DFT results

Mg2Pd3 in C2/m; r²SCAN; cell volume per atom 15.4 Å³/atom
CsHBrCl in Ima2; r²SCAN+rVV10; cell volume per atom 31.4 Å³/atom
Cu3Mn(PO4)4 in Pm; r²SCAN+U; cell volume per atom 12.3 Å³/atom
Pu2NI3 in C2/m; r²SCAN+rVV10; cell volume per atom 31.4 Å³/atom
K$_{3}$NpO$_{4}$(OH)$_{2}$ in Pccn; r²SCAN; cell volume per atom 15.0 Å³/atom
MnAu$_{2}$Br$_{6}$ (manganese gold bromide) in C2/c; r²SCAN+U+rVV10; cell volume per atom 28.1 Å³/atom
Ga2Cr4O9 in P-3c1; r²SCAN+U; cell volume per atom 9.7 Å³/atom
Pd$_{3}$Au$_{2}$Sb (palladium gold antimonide) in Cmmm; r²SCAN; cell volume per atom 16.9 Å³/atom
Cs2RbNpCl6 in P21/c; r²SCAN+U; cell volume per atom 38.2 Å³/atom
Tl$_{2}$CuCoF$_{6}$ (thallium copper cobalt fluoride) in I4/mmm; r²SCAN+U; cell volume per atom 14.1 Å³/atom
α-CeAl$_{3}$; r²SCAN; cell volume per atom 21.2 Å³/atom
RaSrPo$_{2}$ in R$\bar{3}$m; r²SCAN+rVV10; cell volume per atom 44.4 Å³/atom